formation of CH3O* and H* from CH3OH* on the Ir(211) slab with EtCp preadsorbed at a surface density of 1.6 nm⁻², surface cell area 1.82 nm² / rev-vdW-DF2 (remark: this method missed its lab check on clean surfaces' barriers) / intrinsic activation energy of the surface step, from the adsorbed reactant 0.39 eV / activation barrier for the back reaction starting from separately adsorbed products 1.22 eV
Ni(111) (clean surface), ordered monolayer of the alkyne C14H26 (R-C≡CH → RCC* + ½ H2, R = dodecyl), Γ = 3.85 molecules nm⁻², 1/cell / rev-vdW-DF2 / number of gauche dihedrals in the tail chains 0 per cell / average number of bonds anchoring the adsorbate to the surface 5 per molecule / mean molecule–substrate carbon–nickel bond distance 1.93 Å
magnesia (MgO), substitutional tin impurity at the magnesium site (SnMg), total magnetic moment 1 μB for q = +1 and 0 μB for q = 0 / DD-r2SCAN (remark: one charge is never the lowest (negative U)) / (0/+) thermodynamic transition level above the valence band edge 5.61 eV / (0/+) thermodynamic transition level below the conduction band edge 3.01 eV
hydroxylated α-cristobalite SiO2(101) with 4.9 single silanols per nm², reaction O-Fe(C5H5)* + NH3 → O-Fe(NH2)* + CpH (co-reactant's ligand exchange; following O-H* + FeCp2 → O-Fe(C5H5)* + CpH; the grafted Fe is bonded to one O and one OH of the surface), 1.63 nm² surface cell / rev-vdW-DF2//r2SCAN+rVV10 (remark: not checked against measurements) / reactant adsorption energy (negative if bound) -0.87 eV / reaction energy ΔE, separated reactants → separated products 0.63 eV / ΔE_rxn from the separated reactants to the separated products, at the most favourable site found 0.60 eV / ΔE_rxn from the separated reactants to the adsorbed products, prior to desorption -0.39 eV / desorption energy E_des (gaseous product) 1.02 eV
SiHCl2CH3 + HCl → SiHCl3 + CH4 (gas-phase protonolysis) / ωB97X-D3(BJ) / internuclear separation of the reacting Si–C bond in the first reactant 1.85 Å / MBO(Si–C) for the reacting bond in the first reactant 1.15 / Si Hirshfeld charge (first reactant) 0.36 e / internuclear distance of the reacting H–Cl bond in the second reactant 1.28 Å / Mayer bond index for the H-Cl bond that reacts in the second reactant 0.99
Ru_i in amorphous LaAlO3, charge state q = +2, arithmetic mean over cells / DFT (r2SCAN) (remark: a learned potential made the glass) / strain energy of the glass at the transition state of migration 3.95 eV
scandium-doped HfO2 in the polar Pca2_1 phase, Sc on 6.25% of cation sites with compensating V_O on 1.56% of O sites, 0% biaxially strained (001) film, disorder represented by a single Hf30Sc2O63 SQS, concerted polarization flip, polar and spacer layers exchanging roles / DFT (LDA) (remark: not checked against measurements) / polarization reversal barrier 66.1 meV per formula unit / energy difference between the reversed and initial states at fixed dopant positions 13.8 meV per formula unit / Ps along c (ΔP/2) 52.8 μC/cm2
reaction Ni(CH2CHCH2)(Cp)* → Ni(cyclo[CCHCHCHCH])(CH2CHCH2)* + H* on Al-terminated NiAl(100) / harmonic transition-state theory on rev-vdW-DF2 (remark: this method missed its lab check on barriers; an adsorbate's ring lies on the surface, and has nearly left its metal) / log10 of the backward rate constant in site⁻¹ s⁻¹ at 300 °C and unit coverages -2.1